| Formula | Space group | System | Functional | Remark | Result | experiment |
|---|---|---|---|---|---|---|
| zinc-blende ZnS | - | - | Stillinger-Weber (force field) | - | energy relative to the R3m (form 1) phase 0.00 meV per atom | - |
| YInN2 | P-4m2 | - | LDA | - | electron band mass 0.22 m₀ | - |
| Cd3SeTe2 | #164 | P = 4.5 GPa | WC | - | DOS within ~0.2 eV of EF 0.327 states/eV per atom | - |
| CaF2 | Pnnm | - | r²SCAN | - | electron band mass 0.60 m₀ | - |
| Ga2IrMn | #123 | - | PET-OMat-S (machine-learned potential) | - | c44 56.55 GPa; νH 0.327; polycrystalline longitudinal sound velocity 4.163 km s⁻¹; polycrystalline shear wave velocity 2.110 km s⁻¹; θD from the mean sound velocity 291.5 K | - |
| CuPr2O4 | #139 | - | PW91 | - | net magnetization 0.5 μB/atom | - |
| SrCaHf2O6 | I-42m | - | r²SCAN | - | volume 13 Å³ per atom | - |
| CrPtTe4 | P-3m1 | - | PBE | - | theoretical E_gap 0.0 eV | - |
| Cu2Mg2SiGeO8 | #44 | biaxially strained by +3.6% in the (100) plane | MACE-MPA-0 (machine-learned potential) | - | strain energy per atom 24.69 meV per atom; ⟨σ∥⟩ (tension positive) 10.40 GPa | - |
| Sn3Se2 | #11 | - | PBEsol | - | theoretical E_gap 0.0 eV | - |
| Na2O | Fm-3m | +2.4% uniaxial strain along [111] | PBE | - | total (electronic + ionic) dielectric constant 8 | unstrained Na2O (Fm-3m): static permittivity 15 (at 450 MHz) |
| InSb3Se3Te3 | #160 | - | PBE+D3(BJ) | - | enthalpy of formation -0.2 eV atom⁻¹ | - |
| AlGa2P3 | #156 | under uniaxial strain of +2.4% in the [1-100] direction, other dimensions fixed | PET-OMat-S (machine-learned potential) | - | strain energy per atom 5.382 meV per atom; axial stress under uniaxial loading (tensile positive) 3.411 GPa | - |
| ReSnS2Se2 | #156 | - | PBE+D3(BJ) | - | total DOS at the Fermi energy 0.486 states/eV per atom | - |
| InB3As4 | P-43m | - | PET-MAD-S 1.6 (machine-learned potential) | without LO-TO splitting | highest optical phonon frequency at Γ 607 cm-1 | - |
| Zr3HfC4 | #123 | biaxially strained by +1% in the (001) plane | PET-MAD-S 1.6 (machine-learned potential) | - | volume 13 Å³ per atom | - |
| ZnSnS2 | #187 | with the lattice vectors of PbZnS2 | HSE06@PBE | - | theoretical E_gap 1.2 eV | - |
| Sn4S5Se2Te | #8 | - | PBEsol | - | volume 25 Å³ per atom | - |
| HfZrN2 | P-6m2 | -3.6% biaxial strain in the (0001) plane, other dimensions held | PBEsol | - | theoretical E_gap 0.0 eV | - |
| Cu2CoSn | Fm-3m | at 4 GPa | PBEsol | - | net magnetization 0.2 μB/atom | - |
| MgNiTi2O6 | R3 | - | rigid-ion Morse (force field) | - | lowest optical phonon frequency at Γ (imaginary shown as negative) 180.6 cm-1 | - |
| Sn4Cu3Pt | #10 | - | PBE | - | volume 20 Å³ per atom | - |
| Ca3In2As4 | Pnnm | - | PBEsol | - | theoretical min. direct gap 0.169 eV | - |
| Nb4Ta3ZrN8 | #156 | P = 12 GPa | MACE-MPA-0 (machine-learned potential) | - | volume 11 Å³ per atom | - |